crystal & space group & case & theory & result \\
\hline
CaAu6Si2 & P4/mmm & Cu substituting for Au (14-fold site), 1 in 24 & hybrid DFT (HSE06) & density of states within about 0.4 eV of the Fermi energy 0.247 states/eV per atom \\
manganese diboride (MnB$_2$) & P6/mmm, no. 191 & Ga on the B site, 1/16 substitution & HISS & density of states within about 0.4 eV of the Fermi energy 0.065 states/eV per atom; total spin magnetic moment of the cell 0.000 Bohr magnetons; maximum local spin moment 3.486 Bohr magnetons \\
Al$_4$Ni$_2$PtCo & I4/mmm, no. 139 & Si on the Al site, 1/16 substitution & MGGAC & density of states within about 0.4 eV of the Fermi energy 0.312 states/eV per atom; spin polarization near the Fermi level -8.81 %; total spin magnetic moment of the cell 7.115 Bohr magnetons; maximum local spin moment 1.459 Bohr magnetons \\
In$_3$Pd$_2$ & P$\bar{3}$m1, no. 164 & - & DFT-PBEsol & density of states within about 0.4 eV of the Fermi energy 0.277 states/eV per atom \\